With hybrid DFT (HSE06), we obtain for monoclinic zirconium chloride (P2/c) a calculated E_g (direct) of 4.93 eV.
Calculations on cubic CsRbSn2Br6 (Fm-3m) with HSEsol yield a calculated VBM–CBM gap of 0.6 eV.
Calculations on BaZnAl (Imm2) with DFT (r2SCAN) yield a cell volume per atom of 27 Å³/atom.
With r2SCAN+U, with Eu³⁺ and U = 5 eV, we obtain for tetragonal europium hafnate (P-4m2) (U: 5, valence: 3) an energy position of the topmost occupied 4f state from r²SCAN+U of -3.5 eV and a lowest empty 4f level in r2SCAN+U of 2.2 eV.